Computed values

Task: estimate the r2SCAN+rVV10 result for ordered VS1.5Se0.5 (Pm).
Answer: density of states within about 0.2 eV of the Fermi level 0.367 states/eV per atom, spin polarisation near the Fermi level 80.01 % and largest spin moment on one atom 1.149 μB

Task: estimate the HISS result for Ti3Ta3C4N2 (P4mm).
Answer: density of states within about 0.4 eV of the Fermi level 0.256 states/eV per atom

Q: What does DFT-PBEsol give for MgPt2Ni (Cmmm) ([010]–[100] shear strain: +6.75%) (remark: without LO-TO splitting)?
A: The top optical phonon is 367 cm⁻¹.

Q: What does r2SCAN0 give for BaMg2N2 (P-3m1) (at 12 gigapascals)?
A: The calculated band gap is 2.74 eV.